## W$_2$Si$_3$As$_3$Se$_4$ (P$\bar{6}$, hexagonal), temperature: 300
r2SCAN+D4 results
mean lattice thermal conductivity with one isotope of each element at 300 K by the Boltzmann equation in r2SCAN: 47.87 W/(m K)
share of the heat-carrying phonons' scattering that is by four-phonon collisions at 300 K by the Boltzmann equation in r2SCAN: 7.4 %
free path beyond which half of the heat is carried at 300 K by the Boltzmann equation in r2SCAN: 270.8 nm

## Ca9Mg2Si2Te7 (I4/mmm), temperature: 300
DFT (r2SCAN) results
mean lattice thermal conductivity with one isotope of each element at 300 K by the Boltzmann equation in r2SCAN: 3.77 W/(m K)
share of the heat-carrying phonons' scattering that is by four-phonon collisions at 300 K by the Boltzmann equation in r2SCAN: 13.2 %
free path beyond which half of the heat is carried at 300 K by the Boltzmann equation in r2SCAN: 22.7 nm

## In$_7$As$_5$S$_3$ (P3m1, trigonal)
r2SCAN+rVV10 results
remark: without scattering by electrons; metallic, and in good metals electrons carry most of the heat; the lattice part leaves out scattering by electrons, so may be too high
mean lattice thermal conductivity with one isotope of each element at 300 K by the Boltzmann equation in r2SCAN: 1.92 W/(m K)
lattice thermal conductivity in its best direction at 300 K by the Boltzmann equation in r2SCAN: 2.64 W/(m K)

## B$_2$OS$_2$ (R3m, rhombohedral), temperature: 300
r2SCAN+rVV10 results
mean lattice thermal conductivity with one isotope of each element at 300 K by the Boltzmann equation in r2SCAN: 47.63 W/(m K)
share of the heat-carrying phonons' scattering that is by four-phonon collisions at 300 K by the Boltzmann equation in r2SCAN: 11.0 %
free path beyond which half of the heat is carried at 300 K by the Boltzmann equation in r2SCAN: 113.7 nm

## 3R-copper(I) aluminate, temperature: 300
DFT (r2SCAN) results
mean lattice thermal conductivity with one isotope of each element at 300 K by the Boltzmann equation in r2SCAN: 61.63 W/(m K)
share of the heat-carrying phonons' scattering that is by four-phonon collisions at 300 K by the Boltzmann equation in r2SCAN: 10.5 %
free path beyond which half of the heat is carried at 300 K by the Boltzmann equation in r2SCAN: 74.3 nm

## MoBS$_3$ (P$\bar{3}$m1, trigonal), temperature: 300
r2SCAN+rVV10 results
mean lattice thermal conductivity with one isotope of each element at 300 K by the Boltzmann equation in r2SCAN: 91.18 W/(m K)
share of the heat-carrying phonons' scattering that is by four-phonon collisions at 300 K by the Boltzmann equation in r2SCAN: 1.9 %
free path beyond which half of the heat is carried at 300 K by the Boltzmann equation in r2SCAN: 177.2 nm

## calcium pyrovanadate (P4$_1$2$_1$2, tetragonal), temperature: 300
DFT (r2SCAN) results
mean lattice thermal conductivity with one isotope of each element at 300 K by the Boltzmann equation in r2SCAN: 1.96 W/(m K)
share of the heat-carrying phonons' scattering that is by four-phonon collisions at 300 K by the Boltzmann equation in r2SCAN: 15.8 %
free path beyond which half of the heat is carried at 300 K by the Boltzmann equation in r2SCAN: 16.5 nm

## Ba3Ta6Si4O26 (P-62m), temperature: 300
DFT (r2SCAN) results
mean lattice thermal conductivity with one isotope of each element at 300 K by the Boltzmann equation in r2SCAN: 3.58 W/(m K)
share of the heat-carrying phonons' scattering that is by four-phonon collisions at 300 K by the Boltzmann equation in r2SCAN: 8.7 %
free path beyond which half of the heat is carried at 300 K by the Boltzmann equation in r2SCAN: 31.3 nm

## W$_3$Si$_4$O$_8$S$_6$ (P$\bar{6}$2m, hexagonal), temperature: 300
r2SCAN+rVV10 results
mean lattice thermal conductivity with one isotope of each element at 300 K by the Boltzmann equation in r2SCAN: 57.28 W/(m K)
share of the heat-carrying phonons' scattering that is by four-phonon collisions at 300 K by the Boltzmann equation in r2SCAN: 7.2 %
free path beyond which half of the heat is carried at 300 K by the Boltzmann equation in r2SCAN: 170.8 nm

## Hg$_4$As$_3$P$_5$ (P1, triclinic), temperature: 300
r2SCAN+rVV10 results
mean lattice thermal conductivity with one isotope of each element at 300 K by the Boltzmann equation in r2SCAN: 0.91 W/(m K)
share of the heat-carrying phonons' scattering that is by four-phonon collisions at 300 K by the Boltzmann equation in r2SCAN: 21.5 %
free path beyond which half of the heat is carried at 300 K by the Boltzmann equation in r2SCAN: 57.1 nm

## C$_3$F (R$\bar{3}$m, rhombohedral), temperature: 300
r2SCAN+rVV10 results
mean lattice thermal conductivity with one isotope of each element at 300 K by the Boltzmann equation in r2SCAN: 291.71 W/(m K)
share of the heat-carrying phonons' scattering that is by four-phonon collisions at 300 K by the Boltzmann equation in r2SCAN: 10.8 %
free path beyond which half of the heat is carried at 300 K by the Boltzmann equation in r2SCAN: 167.1 nm

## tantalum carbosulfide (P3m1, trigonal), temperature: 300
r2SCAN+rVV10 results
remark: without scattering by electrons; metallic, and in good metals electrons carry most of the heat; the lattice part leaves out scattering by electrons, so may be too high
mean lattice thermal conductivity with one isotope of each element at 300 K by the Boltzmann equation in r2SCAN: 40.04 W/(m K)

## HfGeTe$_4$ (Pm, monoclinic), temperature: 300
r2SCAN+rVV10 results
mean lattice thermal conductivity with one isotope of each element at 300 K by the Boltzmann equation in r2SCAN: 2.70 W/(m K)
share of the heat-carrying phonons' scattering that is by four-phonon collisions at 300 K by the Boltzmann equation in r2SCAN: 4.5 %
free path beyond which half of the heat is carried at 300 K by the Boltzmann equation in r2SCAN: 44.0 nm